| crystal | space group | case | theory | remark | result |
|---|---|---|---|---|---|
| Co6FePt3 | C2/m | - | DFT-r2SCAN | - | magnetic moment 1.57 μ_B/atom |
| IrSbTe | P213 | temperature: 300, grain: 50 | DFT-HSE06 | - | lattice part of the thermal conductivity parallel to c at 300 K (Boltzmann transport theory, HSE06 hybrid DFT) 22.46 W/m-K; HSE06 lattice thermal conductivity for 50 nm grains normalized to the bulk value at 300 K 34 % |
| AuCa2P | Fm-3m | - | DFT-HSE06 | - | theoretical minimum direct band gap 0.62 eV |
| alpha-F3N | - | (011)-oriented surface | r2SCAN+rVV10 | - | specific surface energy 0.09 J/m² |
| NdNbO4 | P2/c | - | r2SCANh | without LO-TO splitting | highest-frequency Γ mode without LO–TO splitting 813 cm⁻¹ |
| CdIn2SiTe4 | I-42m | (100) surface | DFT-r2SCAN | - | specific surface energy 0.16 J/m² |
| IrMnSi3 | Pbcn | - | DFT-PBEsol | - | B_0 216 GPa |
| Cs4MgZn5Te8 | C2 | - | DFT-r2SCAN | - | heat of formation -0.93 eV per atom |